DFT results

With PET-MAD-S 1.6+D3(BJ) (machine-learned potential), we obtain for Si₃GeS₈ (No. 1) a formation enthalpy of -0.75 eV atom⁻¹.
Calculations on the scandium zinc tin silicide Sc₆Zn₆Sn₂Si (No. 12) with DFT (PBEsol) yield a formation enthalpy of -0.49 eV atom⁻¹.
With r2SCAN meta-GGA, we obtain for VCu₂ intermetallic (No. 139) a formation enthalpy of 0.09 eV atom⁻¹.
With TM, we obtain for SbVO4 (I41/a) a formation enthalpy of -1.95 eV atom⁻¹.
Calculations on Hf₄S₃Se₄Te (No. 156) with optB88-vdW (remark: doubtful: it includes the strain energy of another functional's geometry) yield a formation enthalpy of -1.46 eV atom⁻¹.
Calculations on Mg₂CdS₂Se (No. 36) with DFT (PBEsol) yield a formation enthalpy of -1.11 eV atom⁻¹.
With r2SCAN+rVV10, we obtain for the strontium cobalt antimonide SrCo₂Sb₂ (No. 139) a formation enthalpy of -0.37 eV atom⁻¹.
Calculations on TaNb₂W₃ intermetallic (No. 123) with SevenNet-l3i5 (machine-learned potential) yield a formation enthalpy of -0.11 eV atom⁻¹.
With r2SCAN meta-GGA, we obtain for ScZr₂Zn₆ intermetallic (No. 191) a formation enthalpy of -0.37 eV atom⁻¹.
Calculations on Y3IrCu2Al3 (P-62m) with r2SCAN meta-GGA yield a formation enthalpy of -0.65 eV atom⁻¹.
With MACE-MPA-0 (machine-learned potential), we obtain for the copper oxide Cu₅O₈ (No. 216) a formation enthalpy of -0.46 eV atom⁻¹.
Calculations on an isolated sheet of magnesium tin oxide Mg₃Sn₅O₈ (No. 35) (1L) with DFT-LDA (remark: doubtful: it includes the strain energy of another functional's geometry) yield a formation enthalpy of -1.80 eV atom⁻¹.
With MACE-MPA-0 (machine-learned potential), we obtain for La₈Sb₅S₃ (No. 166) a formation enthalpy of -1.58 eV atom⁻¹.
Calculations on NbPd intermetallic (No. 12) with PET-MAD-S 1.6 (machine-learned potential) yield a formation enthalpy of -0.27 eV atom⁻¹.
With r2SCAN+D3(BJ)-ATM, we obtain for Zr₃Au₃Cu₂ intermetallic (No. 189) a formation enthalpy of -0.42 eV atom⁻¹.
Calculations on PtSbAs (P213) with r2SCAN meta-GGA yield a formation enthalpy of -0.56 eV atom⁻¹.